Computed values

According to PBEsol (partly with r2SCAN force constants) + T-matrix and Boltzmann transport, the Si_Al defect in wurtzite aluminum nitride (q = +1, defect density 1×10²⁰ cm⁻³, without phonon-carrier scattering, orientational average) (remark: the same calculation in r2SCAN missed its lab check on dopants that give free carriers; the defect's scattering is probably a little low) has a lattice thermal conductivity at 300 K (with only the defect's force-constant change) of 276 W/(m K).
According to r2SCAN+rVV10, adsorbed Na atom (Na_ad) on free-standing monolayer 1T-HfS2 (remark: depends on the cell's size; not checked against measurements) has a binding energy of the free neutral atom to the sheet (positive if bound) of 2.46 eV.
At the LAK + Boltzmann transport with a constant mean free path level, FeB-type NiY [Pnma] (r2SCAN-relaxed structure, b < c < a) (remark: not checked against measurements) shows a transverse orbital magnetoresistance Δρ/ρ (averaged over three axes, with field times mean free path at 100 T nm) of 1.0 %, a transverse orbital magnetoresistance Δρ/ρ (averaged over three axes, with field times mean free path at 1000 T nm) of 35 %, a longitudinal orbital magnetoresistance Δρ/ρ (averaged over three axes, with field times mean free path at 100 T nm) of 0.69 % and a longitudinal orbital magnetoresistance Δρ/ρ (averaged over three axes, with field times mean free path at 1000 T nm) of 18 %.
At the ωB97M-V//ωB97X-D3(BJ) level, the gas-phase dissociation Zn(nPr) → Zn + nPr (remark: not checked against measurements) shows a bond dissociation energy at 0 K of 0.46 eV.
According to r2SCAN+rVV10//rev-vdW-DF2, the reaction Mo(CH3C(O)CC(CH3)O)(acac)2* → Mo(acac)2* + CH3C(O)CC(CH3)O* on Mo(110) (acac: acetylacetonate) (remark: the same calculation in rev-vdW-DF2 missed its lab check) has an activation barrier from the adsorbed reactant of 0.68 eV.
According to r2SCAN + T-matrix and Boltzmann transport, the Zn_C defect in cubic diamond (carbon) (defect charge -2, carrier-phonon scattering not included) (remark: this method missed its lab check on dopants that give free carriers) has a lattice thermal conductivity at 300 K (1e17 defects/cm³) of 2320 W/(m K), a lattice thermal conductivity at 300 K (1e18 defects/cm³) of 2160 W/(m K), a lattice thermal conductivity at 300 K (1e19 defects/cm³) of 1500 W/(m K) and a lattice thermal conductivity at 300 K (1e20 defects/cm³) of 562 W/(m K).
At the ωB97M-V//ωB97X-D3(BJ) level, the MnCl2⁺ + Cl + 2e⁻ channel in electron ionization of gaseous MnCl3 (remark: not checked against measurements) shows a thermochemical threshold energy at 0 K of 12.36 eV.
According to B2GP-PLYP-D3(BJ)//ωB97X-D3(BJ), the gas-phase dissociation AlMe2(OH2) → AlMe2 + H2O (remark: not checked against measurements) has a bond dissociation energy at 0 K of 0.49 eV.
At the r2SCAN-D4//ωB97X-D3(BJ) level, an intermediate of the gas-phase ligand exchange Cu(iPr-amd) + AlCl3 → CuCl + Al(iPr-amd)Cl2 (singlet, with both the old and the new bonds; iPr-amd: N,N'-diisopropylacetamidinate) (remark: not checked against measurements) shows an enthalpy at 298 K relative to the separated reactants of -297.7 kJ/mol.
At the a mean-field microkinetic model on RPBE//rev-vdW-DF2 (worse than guessing on published processes) level, thermal ALD of Ir on Ir(111) from Ir(Me-amd)(CO)2, then (CH3)3CNH2 (doses: 10 Pa for 2 s then 100 Pa for 10 s, with 5 s purges, Me-amd: N,N'-dimethylacetamidinate) (remark: this model missed its lab check; the model has no sink for the precursor's carbon, so any that stays limits growth; no growth of Ir, with solid C favoured; that may be false, as this functional puts deposition too far uphill; not yet steady) shows a net Ir growth per cycle (100 °C) of 0.0081 atoms/nm² and a net Ir growth per cycle (400 °C) of 0.018 atoms/nm².
At the r2SCAN level, an O atom (bonded to 2 Ga and 1 Zn; 3.57 Å from the defect) at an O vacancy (charge 0; the missing O was bonded to 1 Ga and 3 Zn; nearest metals Ga at 1.6 Å, Zn at 1.8 Å, Zn at 2.5 Å, Zn at 2.7 Å and Ga at 3.6 Å) in amorphous Ga-Zn oxide (Ga:Zn = 1:1) (remark: such values missed their lab check; a learned potential made the glass) shows a quadrupole coupling C_Q of ¹⁷O of 5.00 MHz and a field-gradient asymmetry η of 0.69.
According to r2SCAN+rVV10, the polar Pca2₁ phase of ZrO2 with 6.25 cat.% Lu and compensating vacancies on 1.56% of O sites ((001) film, -2% biaxial strain, one Zr30Lu2O63 SQS) has an effective coordination number of Lu of 6.4, a mean bond length of Lu of 2.201 Å, an effective coordination number of Zr of 6.7, a mean bond length of Zr of 2.128 Å, an effective coordination number of O of 3.4 and a mean bond length of O of 2.130 Å.
According to HISS, the Ag_Ga defect in alpha-gallium nitride (total magnetization (μB): 2 for q = 0, 1 for q = -1) (remark: such values missed their lab check) has a vertical emission energy if radiative (electron capture at charge 0) of 2.12 eV, a vertical photoionization energy (electron release from charge -1) of 3.02 eV, a vertical emission energy if radiative (hole capture at charge -1) of 1.03 eV and a vertical photoionization energy (hole release from charge 0) of 1.94 eV.
According to RPBE//r2SCAN+rVV10, the reaction NH3(g) → NH2* + H* (dissociative adsorption) at two neighbouring rebonded atoms at a step's foot (bare Si and bare Si) on otherwise hydrogen-covered silicon (001)-(2×1) surface with SB steps in the rebonded configuration (4.73 nm² surface cell) (remark: not checked against measurements) has an adsorption energy before reaction (negative if bound) of -1.01 eV and a reaction energy (from the separated reactants to the product) of -2.12 eV.
At the transition-state theory on r2SCAN+rVV10 level, the reaction Si-N + HF → Si-F + H-N of one molecule with one Si-N bond in amorphous SiCN:H with a hydrogen content of 21 at.% (simulation cell Si46N32C26H28) (one site chosen for a low TS energy: bond length 1.81 Å, Si under attack bound to 2 N and 2 C, departing N bound to 3 Si at 95° and 130° from the bond) (remark: not checked against measurements; the glass is a bond-switching model; the highest of 2 saddles; no tunnelling or back reaction) shows a log10 of the prefactor in s⁻¹ (including the zero-point term, 25 °C) of 11.5, a log10 of the prefactor in s⁻¹ (including the zero-point term, 400 °C) of 12.1 and a log10 of the prefactor in s⁻¹ (including the zero-point term, 900 °C) of 12.3.
According to rev-vdW-DF2, the reaction Al(CH3CH(CH2)CH3)(N(CH3)2)* → Al(N(CH3)2)* + CH3CH(CH2)CH3* on Al-terminated γ-TiAl(110) (remark: this method missed its lab check; the top lies below the separated reactants or products) has an activation barrier from the adsorbed reactant of 0.81 eV.